Q: What does r²SCAN+rVV10 give for Zn2SnS4 in I-42m?
A: The bulk modulus is 45 GPa.

Task: estimate the r²SCAN+rVV10 result for α-rhombohedral boron.
Answer: bulk modulus 217 GPa
Experiment gives B (β-rhombohedral (R-105), R-3m) a bulk modulus of 185 GPa (neutron diffraction).

Task: estimate the DFT (r2SCAN) result for RbAlSiO4 in Pna21.
Answer: bulk modulus 49 GPa

Task: estimate the DFT (r2SCAN) result for Sr2FeN2 in P-1.
Answer: bulk modulus 73 GPa

Q: What does r²SCAN+U give for ordered Mg0.5Hg0.5O in R-3m?
A: The bulk modulus is 107 GPa.

Q: What does DFT (r2SCAN) give for CaMgAsF in P4/nmm?
A: The bulk modulus is 57 GPa.

Q: What does r²SCAN+rVV10 give for thallium tantalum selenide (Tl3TaSe4) in I-43m?
A: The bulk modulus is 26 GPa.

Task: estimate the DFT (r2SCAN) result for BaInPb in P63/mmc.
Answer: bulk modulus 32 GPa

Task: estimate the DFT (r2SCAN) result for PbPr2Ge2S8 in Cc.
Answer: bulk modulus 42 GPa

Task: estimate the DFT (r2SCAN) result for Ba4P2O in I4/mmm.
Answer: bulk modulus 45 GPa

Task: estimate the DFT (r2SCAN) result for K3OCl in Pnma.
Answer: bulk modulus 23 GPa

Q: What does DFT (r2SCAN) give for zinc-blende CdS in F-43m (no spin)?
A: The bulk modulus is 60 GPa.
In the lab, CdS (P63mc) shows a bulk modulus of 62 GPa.